Computed values

## Pt3Au2Cu4 (C2/m, monoclinic)
HSE06 results
electronic DOS in a window of about ±0.4 eV centered on the Fermi energy: 0.276 states/eV per atom

## CrFeAs (P-62m, hexagonal), Nb-on-Cr substitution, 1 in 9
HSE06 results
remark: not the ground state
electronic DOS in a window of about ±0.4 eV centered on the Fermi energy: 0.281 states/eV per atom
spin polarization near E_F: -9.71 %
total magnetic moment per cell: 44.79 Bohr magnetons
maximum site-projected spin moment: 3.193 Bohr magnetons

## BeCu2GeSe4 (I-42m)
r2SCAN results
electronic DOS in a window of about ±0.4 eV centered on the Fermi energy: 0.120 states/eV per atom

## Au4MgIn7 (Amm2, orthorhombic), middle pair
TM results
electronic DOS in a window of about ±0.4 eV centered on the Fermi energy: 0.327 states/eV per atom

## TiMoCu (P4/nmm, tetragonal), neutral Ti on the Cu site, 24-atom cell
HISS results
electronic DOS in a window of about ±0.4 eV centered on the Fermi energy: 0.489 states/eV per atom

## L12 TiAl3 (Pm-3m)
HSE06 results
electronic DOS in a window of about ±0.4 eV centered on the Fermi energy: 0.449 states/eV per atom

## LaCu2GaGe (I4mm, tetragonal), Zn-on-Ga substitution, 1 in 5
PBEsol results
electronic DOS in a window of about ±0.4 eV centered on the Fermi energy: 0.413 states/eV per atom

## TaRu2Fe (Fm-3m), neutral Fe-on-Ta antisite, 32-atom cell
PBEsol results
remark: doubtful: two programs disagree under PBEsol
electronic DOS in a window of about ±0.4 eV centered on the Fermi energy: 0.794 states/eV per atom